## Ge2BO3Br (P321, trigonal)
GGA-PBEsol results
harmonic mean of the directional hole effective masses: 1.169 m_e
Hill shear modulus: 21.05 GPa
Hill-averaged Young's modulus: 54.72 GPa
elastic stiffness c11: 106.2 GPa
elastic stiffness c12: 60.28 GPa

## wurtzite cadmium(II) sulfide (P63mc, hexagonal), -2.25% [1-100] uniaxial strain
OFR2 results
strain energy Es: 2.104 meV/atom
uniaxial stress (tension positive): -0.957 GPa

## Nb2RhNiCu2Al2 (P-4m2, tetragonal)
PET-OMat-S (machine-learned potential) results
bulk modulus: 171 GPa

## SiGe (R-3m)
r²SCAN results
average volume per atom: 21.4 A^3/atom